{"formula": "CsRbAu₂Br₂F₄", "sg": "Cm", "xc": "HSEsol", "theoretical lowest direct band-gap energy E_dir [eV]": 2.289}
{"formula": "OsInO₄", "sg": "P2₁/c", "xc": "rev-vdW-DF2", "electronic DOS in a window of about ±0.4 eV centered on the Fermi energy [states/eV per atom]": 0.586, "spin polarisation near the Fermi level [%]": -3.77, "maximum site-projected spin moment [μB]": 0.309}
{"formula": "hexagonal diamond elemental silicon", "xc": "PBEsol", "lowest zone-center optical phonon frequency (negative if imaginary) [cm⁻¹]": 93.18}
{"formula": "H₅NBr₂", "sg": "Imm2", "case": "at 6 GPa", "xc": "vdW-DF3-opt2", "remark": "without LO-TO splitting", "highest optical phonon frequency at Γ [cm⁻¹]": 3175}